mBEEF predicts that Sn6CO2 (space group P-31m) has a N(E) within ~0.2 eV of E<sub>F</sub> of 0.350 states/eV per atom.